Calculated properties

Q: What does HSE06 give for AuScSe2 in #166?
A: The ΔHf is -1.23 eV/atom.

Q: What does HSE06 give for double perovskite WCa3O6?
A: The computed min. direct gap is 4.984 eV.

Q: What does PBEsol give for Tl2O6BrCl in #160?
A: The CBM effective mass is 0.85 m0.

Q: What does r2SCAN+rVV10 give for TaFeO4 in #22?
A: The mh* (harmonic average over directions) is 2.097 m0 and the largest on-site spin moment is 3.946 Bohr magnetons.
In the lab, TaFeO4 (P42/mnm) shows an ordered moment of 2.96 μB (for Fe, 77 K).

Q: What does OFR2 give for Co2MnS4 in #2 (remark: not the ground state)?
A: The mean density of states in a window of roughly ±0.4 eV centred on EF is 0.508 states/eV per atom and the largest on-site spin moment is 1.592 Bohr magnetons.

Q: What does rVV10 give for 1T-Sc2CCl2 in P-3m1?
A: The lowest optical phonon frequency at Γ (imaginary shown as negative) is 122.8 1/cm.

Task: estimate the SevenNet-0 (machine-learned potential) result for Sn4V4Zr3Hf in #38 (remark: doubtful: it relaxed to a cell whose proportions differ from the given one's by over 8%).
Answer: compression modulus 84 GPa

Q: What does optPBE-vdW give for Al2PtRu2Ti in #65?
A: The computed bandgap energy is 0.00 eV.

Q: What does PBEsol give for Sn3Si5 in #160 (at p = 8 GPa)?
A: The mean atomic volume is 22.8 Å³/atom.

Q: What does r2SCAN give for D03 AlFe3 ((001) in-plane biaxial strain of +1%)?
A: The D_calc is 6.774 g/cm3, the mean nearest-neighbour distance is 2.494 Å, the minimum first-shell distance around Fe is 2.494 Å, the maximum first-shell Fe–neighbour separation r_max is 2.494 Å and the relative change in the (001) interplanar spacing is -3.593 %.
When AlFe3 (DO3, Fm-3m) is measured, the density is 6.72 g/cm³ (listed for Cr-containing AlFe3 (about 5% Cr, minor Mo, Nb, Zr, B)).

Task: estimate the MACE-MPA-0 (machine-learned potential) result for IrNi7Ta4 in #12.
Answer: ΔHf -0.27 eV/atom

Q: What does BEEF-vdW give for AlAgP2Se5S in #1?
A: The mean atomic volume is 25.4 Å³/atom.

Q: What does PBEsol give for AlCo2La2Si in #99?
A: The mean density of states in a window of roughly ±0.2 eV centred on EF is 0.651 states/eV per atom.

Q: What does PET-OMat-S (machine-learned potential) give for Zn4SeS2Te in #8 (ε_[100] = +2.4%, uniaxial)?
A: The strain energy is 2.838 meV atom⁻¹ and the uniaxial tensile stress (negative in compression) is 1.662 GPa.

Q: What does HSE06+BSE give for HfSnSi2O8 in #65?
A: The refractive index n at 589 nm with electron-hole interaction is 1.959.

Task: estimate the r2SCAN result for Al4Ga3ZnSr2 in #115 (in the La2ZnGa3Al4 lattice).
Answer: mean density of states in a window of roughly ±0.2 eV centred on EF 0.226 states/eV per atom

Task: estimate the PBEsol+SOC result for Pd2ZrCeSb2 in #164 (remark: not the ground state).
Answer: computed bandgap energy 0.00 eV

Task: estimate the AM05 result for HfTi2Cu3 in P-3m1.
Answer: magnetic moment 0.38 μB per atom

Q: What does PBEsol give for Ta3HfCN3 in #221?
A: The mean density of states in a window of roughly ±0.2 eV centred on EF is 0.386 states/eV per atom, the G_VRH is 172.1 GPa, the Young's modulus (Voigt–Reuss–Hill average) is 441.1 GPa, the C11 is 713.3 GPa, the C12 is 147.5 GPa and the C44 is 122.0 GPa.

Q: What does TPSS give for ScCaGe2 in #38 (in the YScGe2 lattice)?
A: The mean density of states in a window of roughly ±0.2 eV centred on EF is 0.605 states/eV per atom and the average band velocity magnitude at EF is 3.673 10⁵ m/s.

Q: What does r2SCAN give for half-Heusler PtHfGe (ε_[001] = +2.4%, uniaxial)?
A: The mean atomic volume is 19.4 Å³/atom.

Q: What does PBEsol give for InRb2CsBr4 in #10?
A: The mean atomic volume is 40.2 Å³/atom.

Task: estimate the PET-OMAD-S (machine-learned potential) result for CdLiKTe2 in #119.
Answer: mean atomic volume 30.1 Å³/atom

Q: What does LDA give for GaZn2Sc3 in #123?
A: The computed bandgap energy is 0.00 eV.

Task: estimate the PBEsol result for PtPd3As8 in #148.
Answer: longitudinal wave velocity of the polycrystalline aggregate 5.108 km/s, S-wave velocity of the polycrystalline material 2.793 km/s and elastic Debye temperature θD 354.7 K

Task: estimate the PET-MAD-S 1.6 (machine-learned potential) result for NbTa2N3 in #194.
Answer: lowest optical phonon frequency at Γ (imaginary shown as negative) 76.20 1/cm

Q: What does HSE06 give for IrMn2B2 in #65?
A: The mean density of states in a window of roughly ±0.2 eV centred on EF is 0.218 states/eV per atom, the spin polarization near EF is 43.62 % and the largest on-site spin moment is 3.741 Bohr magnetons.

Q: What does PBEsol give for Al4Zn3Ba in #123 (in the CaZn3Al4 lattice)?
A: The mean density of states in a window of roughly ±0.2 eV centred on EF is 0.315 states/eV per atom.

Task: estimate the PBEsol result for NiAs-type NbS (remark: without LO-TO splitting).
Answer: highest phonon wavenumber at q = 0 (without LO–TO splitting) 398 1/cm

Task: estimate the PBEsol result for Ga3Rh4Ge in #123.
Answer: mean atomic volume 13.6 Å³/atom

Q: What does PET-OMat-S (machine-learned potential) give for Au4Ga3 in I4/mmm?
A: The mean atomic volume is 18.0 Å³/atom.

Q: What does HSE12s give for Ni2TiZrGe4 in #99 (at p = 10 GPa)?
A: The mean atomic volume is 14.2 Å³/atom.